{"compound": "Co", "space_group": "P63/mmc", "system": "freestanding 1.19-nm-thick (0001)-oriented thin film, 6 monolayers", "method": "GGA-PBEsol", "remark": "a lower magnetic state may have been missed", "largest atomic magnetic moment [μB]": 1.70, "lowest atomic magnetic moment (negative if opposed to the largest) [μB]": 1.57, "net sum of the atomic magnetic moments (per 6-atom cell) [μB]": 9.74}